First-principles data

| Formula | Case | Functional | Remark | Result |
|---|---|---|---|---|
| amorphous 71SnO2-18.3Ga2O3-10.7WO3 (mol%) | - | r2SCAN+rVV10 | a learned potential made the glass | specific heat capacity in the harmonic approximation at 100 K 0.161 J/g·K; specific heat capacity in the harmonic approximation at 150 K 0.241 J/g·K; specific heat capacity in the harmonic approximation at 200 K 0.304 J/g·K; specific heat capacity in the harmonic approximation at 250 K 0.352 J/g·K; specific heat capacity in the harmonic approximation at 300 K 0.388 J/g·K; specific heat capacity in the harmonic approximation at 400 K 0.434 J/g·K |
| a-Si62H24N7O7 (2.322 g/cc) | - | r2SCAN+rVV10 | a learned potential made the glass; this method failed its lab check; its conductivities tend to be low | diffuson thermal conductivity (Allen-Feldman) at 300 K 0.625 W m⁻¹ K⁻¹; thermal diffusivity at 300 K 0.336 mm²/s |
| a-Si36.36O45.45N18.18 | point defect In_Si, mean value for the sites sampled | HSE | this method missed its lab check in oxides; a learned potential made the glass; HSE06 spreads holes too much in silica; only 1 of 6 sites gave a value | vertical charge transition level above the VBM, charge -1 to 0 0.52 eV; vertical transition level (-1 → 0), depth below the conduction band minimum 5.18 eV |
| amorphous Si84B16 oxynitride with 52% N | - | r2SCAN+rVV10 | a learned potential made the glass | specific heat capacity in the harmonic approximation at 100 K 0.204 J/g·K; specific heat capacity in the harmonic approximation at 150 K 0.358 J/g·K; specific heat capacity in the harmonic approximation at 200 K 0.498 J/g·K; specific heat capacity in the harmonic approximation at 250 K 0.620 J/g·K; specific heat capacity in the harmonic approximation at 300 K 0.725 J/g·K; specific heat capacity in the harmonic approximation at 400 K 0.886 J/g·K |